Relaxed structures from a DFT study of the reaction WF5* → WF4* + F* (further dissociation; following WF6 → WF5* + F*; the grafted W is bonded to two O of the surface) on bare monoclinic HfO2(-111)

They can include metastable forms and reference structures, such as a clean host or a free molecule. Learned potentials proposed many of the starting structures, and made any amorphous part.

A slab (F6Hf36O72W), relaxed in r2SCAN+rVV10 with the first 36 atoms held:
115
Lattice="11.8704 0 0 -4.9449 11.0328 0 0 0 25" pbc="T T F"
O 7.924 3.174 6
O 2.319 6.852 6
O -3.286 10.529 6
O 10.59 0.416 6.448
O 4.985 4.093 6.448
O -0.62 7.771 6.448
O 4.385 0.5 6.553
O -1.22 4.177 6.553
O 5.045 7.855 6.553
O 8.164 0.628 6.949
Hf 9.442 2.306 6.904
O 2.559 4.306 6.949
Hf 3.837 5.984 6.904
O -3.046 7.983 6.949
Hf -1.768 9.662 6.904
O 1.771 1.988 7.136
O 8.036 5.665 7.136
O 2.431 9.343 7.136
Hf 3.79 2.556 7.16
Hf -1.815 6.234 7.16
Hf 4.451 9.911 7.16
Hf 6.25 0.095 7.445
Hf 0.579 0.316 7.425
Hf 0.645 3.773 7.445
Hf 6.844 3.994 7.425
Hf 6.91 7.45 7.445
Hf 1.239 7.671 7.425
O 5.826 2.098 7.943
O 0.221 5.776 7.943
O 6.486 9.454 7.943
O -0.571 2.208 8.154
O 5.695 5.886 8.154
O 0.09 9.564 8.154
O 8.513 3.06 8.492
O 2.908 6.738 8.492
O -2.697 10.416 8.492
O 3.728 2.893 9.14
O -1.863 6.592 9.126
O 4.388 10.235 9.121
O 6.63 0.18 9.492
O 1.044 3.852 9.507
O 7.297 7.527 9.503
O 0.234 0.274 9.724
O 6.498 3.956 9.739
O 0.889 7.623 9.732
Hf 5.473 2.031 10.027
Hf -0.108 5.704 10.044
Hf 6.16 9.374 10.04
O 4.206 0.43 10.212
O -1.383 4.109 10.166
O 4.886 7.781 10.24
Hf -0.275 2.249 10.271
Hf 5.968 5.934 10.331
Hf 0.373 9.604 10.27
O 9.643 1.692 10.548
Hf 8.546 3.535 10.462
Hf 2.926 7.176 10.477
Hf -2.691 10.878 10.509
O 4.033 5.341 10.552
O -1.546 9.032 10.593
Hf 8.379 0.11 10.708
Hf -2.835 7.468 10.74
Hf 2.756 3.768 10.789
O 8.049 5.521 11.044
O 2.437 9.18 11.043
O 1.766 1.825 11.081
O 7.222 1.933 11.265
O 1.631 5.604 11.3
O -3.983 9.283 11.273
O -1.138 6.511 11.622
O 5.179 10.321 11.58
O 4.533 2.891 11.652
O -0.254 2.748 12.282
O 0.46 10.158 12.275
O 6.009 6.273 12.379
O 8.835 3.578 12.572
O 3.303 7.271 12.582
O -2.392 10.882 12.651
O 8.03 0.007 12.791
O -3.163 7.362 12.845
O 2.428 3.694 12.883
Hf 7.773 5.371 13.182
Hf 2.155 9.066 13.185
Hf 7.624 1.991 13.325
O 0.83 7.542 13.267
Hf 1.409 1.786 13.352
Hf 2.052 5.723 13.469
O 6.223 8.746 13.529
Hf -3.649 9.306 13.479
Hf 5.133 10.585 13.547
Hf 4.52 3.202 13.616
Hf -1.109 6.925 13.577
O 0.216 0.088 13.658
O 6.563 3.776 13.711
Hf -0.62 10.834 13.779
O 5.744 1.407 13.891
Hf -1.166 3.491 13.882
O 0.139 5.214 13.924
Hf 4.908 7.185 13.952
O 4.111 5.161 14.081
O -1.556 8.962 14.142
O 9.49 1.632 14.182
O 3.287 1.641 14.286
O -2.317 5.327 14.26
O 3.897 9.126 14.254
O 0.342 2.612 14.774
F 1.024 9.89 14.764
O 6.886 6.343 14.857
F 2.659 6.912 15.022
F -3.937 8.787 15.453
F 5.253 7.622 16.053
W 7.114 7.011 16.568
F -2.932 6.796 16.726
O 6.644 5.699 17.514
F 6.9 8.395 17.78

A slab (F6Hf36O72W), relaxed in r2SCAN+rVV10 with the first 36 atoms held:
115
Lattice="11.8704 0 0 -4.9449 11.0328 0 0 0 25" pbc="T T F"
O 7.924 3.174 6
O 2.319 6.852 6
O -3.286 10.529 6
O 10.59 0.416 6.448
O 4.985 4.093 6.448
O -0.62 7.771 6.448
O 4.385 0.5 6.553
O -1.22 4.177 6.553
O 5.045 7.855 6.553
O 8.164 0.628 6.949
Hf 9.442 2.306 6.904
O 2.559 4.306 6.949
Hf 3.837 5.984 6.904
O -3.046 7.983 6.949
Hf -1.768 9.662 6.904
O 1.771 1.988 7.136
O 8.036 5.665 7.136
O 2.431 9.343 7.136
Hf 3.79 2.556 7.16
Hf -1.815 6.234 7.16
Hf 4.451 9.911 7.16
Hf 6.25 0.095 7.445
Hf 0.579 0.316 7.425
Hf 0.645 3.773 7.445
Hf 6.844 3.994 7.425
Hf 6.91 7.45 7.445
Hf 1.239 7.671 7.425
O 5.826 2.098 7.943
O 0.221 5.776 7.943
O 6.486 9.454 7.943
O -0.571 2.208 8.154
O 5.695 5.886 8.154
O 0.09 9.564 8.154
O 8.513 3.06 8.492
O 2.908 6.738 8.492
O -2.697 10.416 8.492
O 3.728 2.894 9.141
O -1.863 6.593 9.126
O 4.388 10.236 9.121
O 6.63 0.18 9.492
O 1.044 3.851 9.507
O 7.297 7.527 9.502
O 0.234 0.274 9.724
O 6.498 3.955 9.739
O 0.889 7.623 9.732
Hf 5.473 2.031 10.027
Hf -0.107 5.704 10.043
Hf 6.16 9.374 10.04
O 4.206 0.431 10.211
O -1.383 4.108 10.166
O 4.886 7.781 10.24
Hf -0.275 2.249 10.27
Hf 5.968 5.934 10.33
Hf 0.373 9.604 10.27
O 9.643 1.692 10.548
Hf 8.547 3.535 10.462
Hf 2.925 7.176 10.478
Hf -2.691 10.878 10.509
O 4.033 5.341 10.553
O -1.545 9.032 10.594
Hf 8.378 0.11 10.708
Hf -2.835 7.468 10.739
Hf 2.756 3.768 10.79
O 8.049 5.521 11.044
O 2.437 9.18 11.043
O 1.766 1.826 11.081
O 7.222 1.933 11.265
O 1.631 5.604 11.298
O -3.983 9.283 11.273
O -1.14 6.51 11.621
O 5.179 10.321 11.58
O 4.533 2.891 11.652
O -0.254 2.749 12.281
O 0.461 10.161 12.275
O 6.01 6.275 12.377
O 8.835 3.578 12.571
O 3.303 7.271 12.583
O -2.392 10.883 12.651
O 8.03 0.007 12.792
O -3.163 7.363 12.845
O 2.428 3.695 12.883
Hf 7.775 5.371 13.181
Hf 2.155 9.066 13.185
Hf 7.624 1.991 13.326
O 0.829 7.544 13.258
Hf 1.409 1.786 13.352
Hf 2.051 5.724 13.47
O 6.225 8.747 13.528
Hf -3.648 9.307 13.479
Hf 5.133 10.585 13.547
Hf 4.52 3.204 13.617
Hf -1.109 6.925 13.576
O 0.216 0.089 13.657
O 6.562 3.777 13.709
Hf -0.62 10.836 13.779
O 5.744 1.409 13.893
Hf -1.166 3.492 13.881
O 0.138 5.215 13.923
Hf 4.912 7.186 13.948
O 4.11 5.164 14.084
O -1.556 8.963 14.142
O 9.49 1.632 14.182
O 3.287 1.642 14.285
O -2.318 5.327 14.26
O 3.898 9.124 14.253
O 0.342 2.612 14.774
F 1.024 9.889 14.764
O 6.884 6.343 14.855
F 2.639 6.911 15.025
F -3.937 8.785 15.453
F 5.251 7.622 16.051
W 7.109 7.009 16.567
F -2.937 6.792 16.728
O 6.637 5.695 17.51
F 6.896 8.392 17.78

A slab (F6Hf36O72W), relaxed in r2SCAN+rVV10 with the first 36 atoms held:
115
Lattice="11.8704 0 0 -4.9449 11.0328 0 0 0 25" pbc="T T F"
O 7.924 3.174 6
O 2.319 6.852 6
O -3.286 10.529 6
O 10.59 0.416 6.448
O 4.985 4.093 6.448
O -0.62 7.771 6.448
O 4.385 0.5 6.553
O -1.22 4.177 6.553
O 5.045 7.855 6.553
O 8.164 0.628 6.949
Hf 9.442 2.306 6.904
O 2.559 4.306 6.949
Hf 3.837 5.984 6.904
O -3.046 7.983 6.949
Hf -1.768 9.662 6.904
O 1.771 1.988 7.136
O 8.036 5.665 7.136
O 2.431 9.343 7.136
Hf 3.79 2.556 7.16
Hf -1.815 6.234 7.16
Hf 4.451 9.911 7.16
Hf 6.25 0.095 7.445
Hf 0.579 0.316 7.425
Hf 0.645 3.773 7.445
Hf 6.844 3.994 7.425
Hf 6.91 7.45 7.445
Hf 1.239 7.671 7.425
O 5.826 2.098 7.943
O 0.221 5.776 7.943
O 6.486 9.454 7.943
O -0.571 2.208 8.154
O 5.695 5.886 8.154
O 0.09 9.564 8.154
O 8.513 3.06 8.492
O 2.908 6.738 8.492
O -2.697 10.416 8.492
O 3.738 2.892 9.128
O -1.877 6.575 9.134
O 4.39 10.23 9.128
O 6.638 0.178 9.498
O 1.031 3.861 9.497
O 7.298 7.527 9.511
O 0.214 0.26 9.735
O 6.501 3.956 9.733
O 0.893 7.629 9.73
Hf 5.482 2.021 10.028
Hf -0.133 5.714 10.024
Hf 6.175 9.374 10.053
O 4.211 0.435 10.204
O -1.386 4.105 10.196
O 4.885 7.776 10.238
Hf -0.274 2.243 10.279
Hf 5.974 5.925 10.311
Hf 0.355 9.618 10.294
Hf 8.544 3.529 10.473
Hf 2.935 7.193 10.466
O -1.561 9.03 10.548
Hf -2.701 10.874 10.511
O 9.645 1.674 10.569
O 4.028 5.349 10.563
Hf 8.381 0.094 10.72
Hf 2.759 3.746 10.737
Hf -2.843 7.484 10.778
O 1.762 1.831 11.033
O 8.046 5.513 11.058
O 2.419 9.175 11.061
O 7.22 1.934 11.27
O 1.62 5.612 11.273
O -3.984 9.276 11.312
O 4.544 2.916 11.629
O -1.081 6.568 11.634
O 5.142 10.231 11.617
O -0.25 2.723 12.286
O 0.416 10.103 12.315
O 6 6.292 12.366
O 8.819 3.574 12.595
O 3.244 7.26 12.608
O -2.342 10.915 12.583
O 8.016 0.012 12.805
O 2.415 3.673 12.805
O -3.185 7.345 12.853
Hf 7.783 5.39 13.209
Hf 2.096 9.093 13.191
Hf 7.589 1.989 13.331
Hf 2.01 5.649 13.322
Hf 1.408 1.748 13.366
O 0.177 0.095 13.473
Hf 4.499 3.256 13.589
Hf -1.099 6.874 13.6
O 0.947 7.463 13.645
Hf -3.551 9.351 13.593
Hf 5.125 10.587 13.576
O 6.53 3.808 13.718
O 6.297 8.798 13.803
O 5.703 1.433 13.854
Hf -1.176 3.444 13.886
O 0.133 5.12 13.854
Hf 4.955 7.207 13.892
O -1.426 8.847 13.941
Hf -0.719 10.858 13.874
O 9.466 1.603 14.198
O 3.306 1.768 14.246
O 3.893 5.264 14.171
O 3.858 9.073 14.241
O -2.324 5.312 14.306
O 0.322 2.554 14.784
F 1.017 9.967 14.791
O 6.776 6.315 14.858
F -2.653 10.641 15.038
F -3.523 8.176 15.411
F 4.909 7.239 15.973
W 6.971 7.146 16.538
O 6.569 8.686 17.115
F 8.561 6.64 17.319
F 6.216 5.953 17.722
